DFT results

Crystal & Symmetry & Theory & Atomic volume [Å^3/atom] \\
\hline
HgMoCl5 & P-1 & r²SCAN+U+rVV10 & 28.2 \\